First-principles data

formula; symmetry; system; theory; remark; result
Co3 Mn2; R-3m, #166; -; r2SCAN; -; net moment 2.47 μB/atom
ordered RbAu3Sn0.5Ge0.5; R3m, #160; -; r2SCAN; doubtful: two programs disagree under PBEsol; refractive index at 193 nm 1.175
Ag4 B2 Ga1 S8 Sc1; C2, #5; -; r2SCAN; -; volume 19.4 Å³/atom
Ba1 In1 Sr1 Zn6; P-3m1, #164; P-3m1 order with 0% unlike pairs; r2SCAN; -; "density of states within about 0.4 eV of the Fermi level 0.446 states/eV per atom; energy relative to the P3m1 order -5.198 meV/atom"